## gaseous pyrrolidine, N atom (bonded to H and 2 C), isolated-molecule calculation
r²SCAN on r²SCAN+rVV10 geometries results
ground-state partial charge on N from Bader analysis: -1.13 e
Bader atomic charge q(N) in the core-hole final state, hole charge counted: -1.14 e

## bare α-Al2O3 (0001) substrate, N atom (in C4H12NSi; bonded to 2 C and Si, and to Al of the surface) of the adsorbed product of the step SiMe2(NMe2)2 → SiMe2(NMe2)* + NMe2*, θ = 0.73 nm⁻²
r²SCAN on r²SCAN+rVV10 geometries results
remark: the product may have lower forms
ground-state partial charge on N from Bader analysis: -1.58 e
Bader atomic charge q(N) in the core-hole final state, hole charge counted: -1.37 e
Bader electrons gained by the adsorbate upon core-hole creation (overestimates the charge transfer): 0.14